gas-phase reaction VEt4 + NH3 → VEt3(NH2) + C2H6 | r2SCAN-D4//PBE0-D3(BJ) (remark: not checked against measurements) | ΔH_298K for the reaction -112.8 kJ/mol
bare cubic TaN(100), distorted, reacted octafluorocyclobutane (split into C4F6 (on Ta) and 2 × F (on Ta)), coverage 0.65 per nm² | r2SCAN on r2SCAN+rVV10 geometries (remark: the thin slab distorts; the surface is metastable, as it has a lower form; other products may be lower) | Φ_(surface+adsorbate) 3.36 eV
OH_ads → H_ads + O_ads on θ-CuAl₂(001), Al-terminated | harmonic transition-state theory on rev-vdW-DF2 (remark: this method missed its lab check on barriers) | log10 k_f(200 °C) in s⁻¹ 6.8 | log10 k_f(300 °C) in s⁻¹ 7.8 | log10 k_f(400 °C) in s⁻¹ 8.6 | log10 of the reverse rate coefficient in s⁻¹ per surface site at 300 °C, for unit coverages of the reacting species 0.7
RhCl(CO)₂* + BH₂* → Rh(CO)₂* + BH₂Cl* on Rh(111) | RPBE//rev-vdW-DF2 | reaction barrier referenced to the separately adsorbed reactants 0.67 eV